the aqueous oxidation of the Ge-Si bond of Ge(OH)2F-SiH3 (a cluster model of SiGe) by HO2⁻, 3 further explicit waters, etchant at 1 mol/L, multistep oxidation / ωB97M-V/C-PCM//B3LYP-D4 (remark: this method missed its lab check) / Gibbs energy of the reactant complex relative to the separated reactants (25 °C) -19.8 kJ/mol / Gibbs energy of the first intermediate relative to the separated reactants (adduct, 25 °C) -39.8 kJ/mol / Gibbs energy of the second transition state relative to the separated reactants (Si-O forms and Ge-O breaks, 25 °C) -6.4 kJ/mol / Gibbs energy of the second intermediate relative to the separated reactants (with the bond whole, 25 °C) -19.5 kJ/mol / Gibbs energy of the third transition state relative to the separated reactants (Ge-Si breaks, 25 °C) -16.4 kJ/mol / Gibbs energy of the third intermediate relative to the separated reactants (with the bond broken and nothing in its place, 25 °C) -97.0 kJ/mol
CNC(CH₃)(O)NC_ads on rhodium (111) / RPBE//rev-vdW-DF2 (remark: the same calculation in rev-vdW-DF2 missed its lab check) / formation energy (against CH4(g), NH3(g), H2O(g) and H2(g)) 8.43 eV
gaseous BMe2(NH3), name: amminedimethylboron / binary-encounter-Bethe (BEB) theory on Hartree-Fock orbitals with an ωB97M-V threshold (remark: not checked against measurements) / total electron-impact ionization cross section at 50 eV 11.9 Å² / total electron-impact ionization cross section at 70 eV 12.3 Å² / total electron-impact ionization cross section at 100 eV 11.7 Å² / total electron-impact ionization cross section at 200 eV 9.03 Å² / total electron-impact ionization cross section at 500 eV 5.19 Å² / total electron-impact ionization cross section at 1000 eV 3.12 Å²
hexagonal SiC (4H, P6₃mc) containing 7.6×10²⁰ Ge atoms/cm³ in place of 1.56% of the C atoms, r2SCAN cell dimensions of the dopant-free crystal, periodic neutral dopants, k site 4-fold coordinated by Si, local point group 3m, spin-orbit effects excluded / r²SCAN (remark: not checked against measurements; another form is close in energy, and other methods may prefer it; the valence band edge is ill-defined) / shift on doping of the lowest level into which the valence band edge splits -0.174 eV / spectral weight of the lowest level into which the valence band edge splits 62 % / shift on doping of the second-lowest level into which the valence band edge splits 0.422 eV / spectral weight of the second-lowest level into which the valence band edge splits 35 %
SiGe (space group F-43m) doped with Sb to 1.5×10²¹ cm⁻³ (6.25% substitution of Ge), ordered-alloy model without spin-orbit coupling, periodic arrangement of neutral dopant atoms, undoped bulk r2SCAN cell dimensions / LAK on r2SCAN geometries (remark: not checked against measurements; the sampled k-points may miss some valleys) / Fermi level above the conduction band edge 0.345 eV
Ag atom at the Σ3 twist boundary on the (110) plane of bcc Mo, areal solute density 1/0.84 nm⁻² / r²SCAN (remark: this method missed its lab check) / segregation energy from a substitutional site in bulk Mo (negative if bound) (most stable site) -0.33 eV
interstitial F in amorphous In-Ga-Zn oxide (In:Ga:Zn = 3:2:1), at a site where it rests at charge -1 as a fluoride ion, with F bonded to In at 2.15 Å, In at 2.27 Å, Fermi level at the conduction band minimum, against ½F2 / HSE06 (remark: a learned potential made the glass; not checked against measurements; one site in one model) / formation energy (charge -1) -3.09 eV
(0001) surface of wurtzite CoO bearing 5.7 bridging OH groups per square nanometre, representing cobalt native oxide, reaction Ru(tmm)(CO)3 → Ru(tmm)(CO)2* + CO (Ru(tmm)(CO)3 = tricarbonyl(trimethylenemethane)ruthenium) at a full inhibitor layer of acetylacetone (enol) (bound by Hacac + OH* → C5H7O2* + H2O; 2.8 per nm²), 1.40 nm² slab cell, gas phase at 10 Pa / transition-state theory on r2SCAN+rVV10 (remark: not checked against measurements; a higher saddle may lie on the way; with estimated vibrations) / log10 of the prefactor of the reaction from the adsorbed state in s⁻¹ (250 °C) 13.0 / log10 of the rate constant of the reaction from the adsorbed state in s⁻¹ (250 °C) -13.6